DFT results

r2SCAN+rVV10 gives an unsupported (100) thin film of β-phase (C2/m) Ga2O3 with a thickness of 6 cation layers (orientation referred to a 12.2 Å × 3.0 Å × 5.8 Å cell, 2×1 periodic cell, after adsorption of 5 H2O per 35 Å² on each face) (remark: not checked against measurements) a longitudinal surface stress along the 6.08 Å edge of the surface cell (negative if compressive) of 0.08 N/m, a surface stress component perpendicular to the 6.08 Å axis (positive in tension) of 1.75 N/m and a magnitude of the surface stress f_xy (x along the 6.08 Å cell edge) of 0.00 N/m.